Calculated properties

adsorbed SiCl₂F₂ on Si-terminated C54-TiSi₂(111)
functional: rev-vdW-DF2
remark: this method missed its lab check on binding energies
harmonic free energy of adsorption at 10 Pa (200 °C): 0.89 eV
harmonic free energy of adsorption at 10 Pa (300 °C): 1.12 eV
harmonic free energy of adsorption at 10 Pa (400 °C): 1.36 eV

SiO* on Al/Ir-terminated IrAl(110)
functional: optB88-vdW//rev-vdW-DF2
remark: the same calculation in rev-vdW-DF2 missed its lab check on binding energies; a pose that displaces a surface atom is lower
harmonic free energy of adsorption at 10 Pa (200 °C): -1.48 eV
harmonic free energy of adsorption at 10 Pa (300 °C): -1.24 eV
harmonic free energy of adsorption at 10 Pa (400 °C): -1.01 eV

H₂O adsorption on Ni-terminated δ-Ni₂Si(100), axes ordered b < a < c
functional: r2SCAN+rVV10//rev-vdW-DF2
remark: the same calculation in rev-vdW-DF2 missed its lab check on binding energies
harmonic free energy of adsorption at 10 Pa (200 °C): 0.25 eV
harmonic free energy of adsorption at 10 Pa (300 °C): 0.45 eV
harmonic free energy of adsorption at 10 Pa (400 °C): 0.65 eV

SiHF₃ adspecies on the Si-terminated (011) surface of IrSi (cell axes b < a < c)
functional: rev-vdW-DF2
remark: this method missed its lab check on binding energies
harmonic free energy of adsorption at 10 Pa (200 °C): 0.85 eV
harmonic free energy of adsorption at 10 Pa (300 °C): 1.06 eV
harmonic free energy of adsorption at 10 Pa (400 °C): 1.27 eV

CH₃CCH* on Al/Rh-terminated RhAl(110)
functional: rev-vdW-DF2
remark: this method missed its lab check on binding energies
harmonic free energy of adsorption at 10 Pa (200 °C): -1.00 eV
harmonic free energy of adsorption at 10 Pa (300 °C): -0.74 eV
harmonic free energy of adsorption at 10 Pa (400 °C): -0.48 eV

CH2NH adsorbed on Si-terminated TiSi(210) (axes b < c < a)
functional: rev-vdW-DF2
remark: this method missed its lab check on binding energies
harmonic free energy of adsorption at 10 Pa (200 °C): -0.35 eV
harmonic free energy of adsorption at 10 Pa (300 °C): -0.07 eV
harmonic free energy of adsorption at 10 Pa (400 °C): 0.20 eV

CoF2 adsorbed on Si-terminated CoSi2(111)
functional: optB88-vdW//rev-vdW-DF2
remark: the same calculation in rev-vdW-DF2 missed its lab check on binding energies; some starts fell apart, so it may be short-lived
harmonic free energy of adsorption at 10 Pa (200 °C): -1.71 eV
harmonic free energy of adsorption at 10 Pa (300 °C): -1.45 eV
harmonic free energy of adsorption at 10 Pa (400 °C): -1.20 eV

N(CH3)3 adsorbed on Al/Sc-terminated Al3Sc(111)
functional: optB88-vdW//rev-vdW-DF2
remark: the same calculation in rev-vdW-DF2 missed its lab check on binding energies
harmonic free energy of adsorption at 10 Pa (200 °C): 0.17 eV
harmonic free energy of adsorption at 10 Pa (300 °C): 0.42 eV
harmonic free energy of adsorption at 10 Pa (400 °C): 0.66 eV

SiH2F2 adsorbed on Si-terminated hexagonal MoSi2(10-11)
functional: optB88-vdW//rev-vdW-DF2
remark: the same calculation in rev-vdW-DF2 missed its lab check on binding energies
harmonic free energy of adsorption at 10 Pa (200 °C): 0.77 eV
harmonic free energy of adsorption at 10 Pa (300 °C): 0.98 eV
harmonic free energy of adsorption at 10 Pa (400 °C): 1.19 eV

Co(EtCp)2 adsorbed on Co(0001)
functional: optB88-vdW//rev-vdW-DF2
remark: the same calculation in rev-vdW-DF2 missed its lab check on binding energies
harmonic free energy of adsorption at 10 Pa (200 °C): -0.32 eV
harmonic free energy of adsorption at 10 Pa (300 °C): -0.01 eV
harmonic free energy of adsorption at 10 Pa (400 °C): 0.30 eV

WCl₆* on W(110)
functional: r2SCAN+rVV10//rev-vdW-DF2
remark: the same calculation in rev-vdW-DF2 missed its lab check on binding energies; some starts fell apart, so it may be short-lived
harmonic free energy of adsorption at 10 Pa (200 °C): -2.59 eV
harmonic free energy of adsorption at 10 Pa (300 °C): -2.35 eV
harmonic free energy of adsorption at 10 Pa (400 °C): -2.12 eV

IrCp(CO)2 adsorbed on Ir(111)
functional: optB88-vdW//rev-vdW-DF2
remark: the same calculation in rev-vdW-DF2 missed its lab check on binding energies
harmonic free energy of adsorption at 10 Pa (200 °C): -1.98 eV
harmonic free energy of adsorption at 10 Pa (300 °C): -1.66 eV
harmonic free energy of adsorption at 10 Pa (400 °C): -1.36 eV

AlI* on Mo(110)
functional: r2SCAN+rVV10//rev-vdW-DF2
remark: the same calculation in rev-vdW-DF2 missed its lab check on binding energies
harmonic free energy of adsorption at 10 Pa (200 °C): -2.44 eV
harmonic free energy of adsorption at 10 Pa (300 °C): -2.20 eV
harmonic free energy of adsorption at 10 Pa (400 °C): -1.96 eV

HI* on N/Ti-terminated TiN(100)
functional: r2SCAN+rVV10//rev-vdW-DF2
remark: the same calculation in rev-vdW-DF2 missed its lab check on binding energies
harmonic free energy of adsorption at 10 Pa (200 °C): 0.62 eV
harmonic free energy of adsorption at 10 Pa (300 °C): 0.83 eV
harmonic free energy of adsorption at 10 Pa (400 °C): 1.04 eV

CH₃C(CH₂)OH* on Rh(111)
functional: rev-vdW-DF2
remark: this method missed its lab check on binding energies
harmonic free energy of adsorption at 10 Pa (200 °C): -0.01 eV
harmonic free energy of adsorption at 10 Pa (300 °C): 0.27 eV
harmonic free energy of adsorption at 10 Pa (400 °C): 0.55 eV

CH₃I adspecies on the Si-terminated (011) surface of PtSi (cell axes b < a < c)
functional: optB88-vdW//rev-vdW-DF2
remark: the same calculation in rev-vdW-DF2 missed its lab check on binding energies
harmonic free energy of adsorption at 10 Pa (200 °C): 0.52 eV
harmonic free energy of adsorption at 10 Pa (300 °C): 0.73 eV
harmonic free energy of adsorption at 10 Pa (400 °C): 0.94 eV